r²SCAN gives cubic intermetallic TiMoRe₂ (Fm3̄m, #225) a calculated electronic band gap of 0.00 eV.